DFT results

With rev-vdW-DF2//r²SCAN+rVV10, we obtain for the reaction Ru(acac)2(CO)2 → Ru(acac)2(CO)* + CO* (Ru(acac)2(CO)2 = bis(acetylacetonato)dicarbonylruthenium) at a full inhibitor layer of (dimethylamino)trimethylsilane (bound by SiMe3(NMe2) → SiC5H14N* + ½ H2; 1.9 per nm²), less one molecule per cell, on clean (0001) surface of ruthenium (A = 1.57 nm² per cell) (remark: not checked against measurements; the inhibitors move aside, over an unknown barrier) a ΔE, separated reactants → adsorbed products of -2.82 eV.
Calculations on CH₃NC(CH₃)NCH₂O(ads) → CH₃NC(CH₃)NCHO(ads) + H(ads) on the Cu(111) surface with rev-vdW-DF2 (remark: not checked against measurements) yield a reaction energy with each species adsorbed separately of -0.34 eV.
With rev-vdW-DF2, we obtain for CH₂CCHCCH₂* + O* -> CH₂CCHCCH* + OH* on Mo (111) (remark: not checked against measurements) a reaction energy with each species adsorbed separately of 0.22 eV.
With RPBE//rev-vdW-DF2, we obtain for the elementary step AlH₂(N(CH₃)₂)* → AlH(N(CH₃)₂)* + H* over the Al-terminated Al₃Ta(110) slab (remark: this method puts whole depositions too far uphill) a reaction energy with each species adsorbed separately of 0.62 eV.
Calculations on Al–I bond cleavage (Al(N(CH₃)₂)3I* → Al(N(CH₃)₂)3* + I*) on the Al/Sc termination of Al₃Sc(111) with optB88-vdW//rev-vdW-DF2 (remark: this method puts whole depositions too far uphill) yield a reaction energy with each species adsorbed separately of -0.24 eV.
Calculations on SiBr₂N(CH₃)₂(ads) → SiBrN(CH₃)₂(ads) + Br(ads) on Si-terminated TaSi₂(101̄2) with RPBE//rev-vdW-DF2 (remark: not checked against measurements) yield a reaction energy with each species adsorbed separately of -0.22 eV.
Calculations on cyclo[CH(O)CHCHCHCHCH]* → CHCHCHCHCHCHO* on Rh(111) with r²SCAN+rVV10//rev-vdW-DF2 (remark: not checked against measurements; the slab's lower magnetic state isn't used) yield a reaction energy with each species adsorbed separately of -0.19 eV.
With ωB97M-V//r²SCAN+rVV10, we obtain for the reaction O-H* + HfCl4 → O-HfCl3* + HCl at a full inhibitor layer of ethanol (bound by EtOH + OH* → C2H5O* + H2O; 4.5 per nm²), less one molecule per cell, on hydroxylated monoclinic ZrO₂(1̄11) facet bearing 4.5 bridging OH groups per square nanometer (A = 1.33 nm² per cell) (remark: not checked against measurements) a reaction energy including product desorption, relative to the separated reactants of -1.96 eV.
With r²SCAN+rVV10, we obtain for the reaction MoO2Cl2 → MoO2Cl* + Cl* on pristine (110) surface of NiAl (A = 0.92 nm² per cell) (remark: not checked against measurements) a ΔE, separated reactants → adsorbed products of -2.76 eV.
With r²SCAN+rVV10//rev-vdW-DF2, we obtain for CH₃CH₂CHC(a) → CH₃CHCHC(a) + H(a) on CoSi(100)-Co/Si (remark: not checked against measurements; the slab's lower magnetic state isn't used) a reaction energy with each species adsorbed separately of 0.06 eV.
With rev-vdW-DF2, we obtain for the reaction AlHCl2* → AlHCl* + Cl* on Al/Co-terminated CoAl(110) (remark: this method puts whole depositions too far uphill) a reaction energy with each species adsorbed separately of -0.30 eV.
With rev-vdW-DF2//r²SCAN+rVV10, we obtain for the reaction O-H* + MoO2Cl2 → O-MoO2Cl* + HCl at a full inhibitor layer of (dimethylamino)trimethylsilane (bound by SiMe3(NMe2) + H* → SiC3H9* + C2H7N; 3.9 per nm²) on amorphous Ta₂O₅ with 4.7 OH per 100 Å² of surface (A = 1.27 nm² per cell) (remark: not checked against measurements; one patch of a glass that a learned potential made; the slab has a lower form) a reaction energy including product desorption, relative to the separated reactants of 1.33 eV.
With r²SCAN+rVV10//rev-vdW-DF2, we obtain for the reaction SiCl2CH3* → CH3* + SiCl2* on Co(0001) (remark: not checked against measurements) a reaction energy with each species adsorbed separately of 0.29 eV.
With rev-vdW-DF2, we obtain for the reaction P2* → 2 P* on Al-terminated γ-TiAl(110) (remark: not checked against measurements) a reaction energy with each species adsorbed separately of 0.13 eV.
With rev-vdW-DF2//r²SCAN+rVV10, we obtain for the reaction O-H* + MoCl5 → O-MoCl4* + HCl at a full inhibitor layer of acetic acid (bound by AcOH + OH* → C2H3O2* + H2O; 5.4 per nm²), less one molecule per cell, on amorphous Al₂O₃ with 7.2 OH per 100 Å² of surface (A = 1.11 nm² per cell) (remark: not checked against measurements; a surface atom is drawn up, over an unknown barrier; one patch of a glass that a learned potential made; the reference layer relaxed to a lower form; the slab has a lower form) a ΔE, separated reactants → adsorbed products of -0.26 eV and a reaction energy including product desorption, relative to the separated reactants of 0.25 eV.
Calculations on the reaction In-O + H2O → In-OH + H-O of one molecule with one In-O bond in amorphous InGaZnO4 (at one 2.12 Å bond picked for a low transition state, with the attacked In bonded to 6 O, and the leaving O to 1 Zn and 2 In at angles of 116° and 138° to the bond) with r²SCAN on r²SCAN+rVV10 geometries (remark: the same calculation in r2SCAN+rVV10 missed its lab check on reaction energies; a learned potential made the glass; other bonds change too; the search is unsure in glasses with a metal; the attacked bond doesn't fully break) yield a ΔEr with respect to the isolated gas molecule and the empty glass host (exothermic if < 0) of -0.25 eV.
With rev-vdW-DF2//r²SCAN+rVV10, we obtain for the etch step (*N)SiF3 + H2O(g) → *NH + SiF3(OH)(g) (H2O breaking the last Si-N back bond; once the site has reacted with 2 HF) on a-Si₃N₄ slab carrying 4.3 F and 4.3 NH per nm² of surface (Si site, reactant r(Si-F) = 1.57, 1.57, 1.58 Å and r(Si-N) = 1.68 Å, rupture of the 1.68 Å bond, A_cell = 1.16 nm²) (remark: not checked against measurements; its edge-sharing tetrahedra may be unusually reactive; one patch of a glass that a learned potential made; one site of one small amorphous model; the reference surface relaxed to a lower form; the surface is metastable, as it has a lower form) an energy of reaction for infinitely separated reactants and products of 0.08 eV, a ΔE (separated reactants → adsorbed products) of -0.45 eV and a desorption energy E_des of the volatile product of 0.52 eV.
With r²SCAN+rVV10//rev-vdW-DF2, we obtain for the reaction CH3OH* → CH3* + OH* on N/Ti-terminated TiN(100) (remark: not checked against measurements) a reaction energy with each species adsorbed separately of -1.07 eV.
With optB88-vdW//rev-vdW-DF2, we obtain for the reaction cyclo[CH(SiCl2)CHCHCHCH]* → cyclo[CH(SiCl)CHCHCHCH]* + Cl* on Si-terminated C54-TiSi2(111) (remark: not checked against measurements) a reaction energy with each species adsorbed separately of 0.17 eV.
With rev-vdW-DF2, we obtain for WHCl₅(ads) → WCl₅(ads) + H(ads) on the W(110) surface (remark: this method puts whole depositions too far uphill; a pose with a barely broken bond is lower) a reaction energy with each species adsorbed separately of -1.28 eV.
Calculations on the reaction CH2NH* → CHNH* + H* on Mo/N-terminated β-Mo2N(001) with RPBE//rev-vdW-DF2 (remark: not checked against measurements) yield a reaction energy with each species adsorbed separately of 0.04 eV.
With RPBE//rev-vdW-DF2, we obtain for *Al(C₂H₅)F → *AlF + *C₂H₅ on the Al-terminated (110) facet of Al₃Ti (remark: this method puts whole depositions too far uphill) a reaction energy with each species adsorbed separately of 0.52 eV.
With r²SCAN+rVV10//rev-vdW-DF2, we obtain for the reaction CH3NCH* → CH2NCH* + H* on N-terminated ε-TaN(10-11) (remark: not checked against measurements) a reaction energy with each species adsorbed separately of -0.57 eV.
Calculations on the reaction Si-N + H2O → Si-OH + H-N of one molecule with one Si-N bond in non-crystalline SiCN hydrogenated to 21 at.% H (cell formula Si₄₆N₃₂C₂₆H₂₈) (one representative scissile bond of 1.79 Å making angles of 116° and 120° at N, first shells: 3 N and 1 C around the attacked Si, 3 Si around the leaving N) with r²SCAN on r²SCAN+rVV10 geometries (remark: the same calculation in r2SCAN+rVV10 missed its lab check on reaction energies; the glass is a bond-switching model; this glass's gap and easiest reactions may be those of defects; the attacked bond doesn't fully break) yield a ΔEr with respect to the isolated gas molecule and the empty glass host (exothermic if < 0) of 0.70 eV.